CsCl-type RhAl was studied in DFT (PBEsol), where its near-Fermi-level density of states (DOS, window half-width ≈ 0.2 eV) equals 0.266 states/eV per atom, its avg. Fermi velocity vF equals 5.735 10⁵ m/s, its polycrystalline shear modulus in the Voigt-Reuss-Hill approximation equals 100.3 GPa, its Young's modulus (Voigt–Reuss–Hill average) equals 260.2 GPa, its C11 equals 315.4 GPa and its C12 equals 162.3 GPa. Within MACE-MPA-0 (machine-learned potential), ordered Sr0.5Ca0.5SnO3 (P4/mmm) is found to have a polycrystalline shear modulus in the Voigt-Reuss-Hill approximation of 82.60 GPa, a Young's modulus (Voigt–Reuss–Hill average) of 208.4 GPa, a C11 of 279.7 GPa, a C12 of 79.65 GPa, a C13 of 77.46 GPa and a C33 of 282.8 GPa. Within r2SCAN meta-GGA, Pb3Se2Te (C2/m) (C2/m order) is found to have a formation energy per atom of -0.61 eV atom⁻¹. ZnS (P3m1) was studied in HSE06@PBE, where its calculated band gap Eg equals 3.34 eV. As measured, ZnS (cubic, F-43m) has a band gap of 3.8 eV (single crystal).